Compound  Symmetry  Method  Volume [Å^3/atom]
monoclinic Bi3SbSe3Te3  Pm  PET-MAD-S 1.6+D3(BJ) (machine-learned potential)  31
trigonal AlGa2PSb2  P3m1  DFT-PBEsol  26